Computed values

non-crystalline InGaZnO4 formed by cooling at 270 kelvin per picosecond, O atom (bonded to 1 In and 2 Ga; 3.24 Å from the defect) at an O vacancy holding one H (charge -1; as H on metal; the missing O was bonded to 2 In, 1 Ga and 1 Zn; nearest metals Ga at 1.8 Å, Zn at 1.9 Å, In at 2.3 Å, In at 3.5 Å and In at 3.6 Å) by HSE06 on r²SCAN geometries (remark: such values missed their lab check; a learned potential made the glass; metals trap two of the electrons, and in HSE06 such forms are almost never as stable as charge +1; includes a lasting rearrangement of the glass) -> quadrupole coupling C_Q of ¹⁷O 4.48 MHz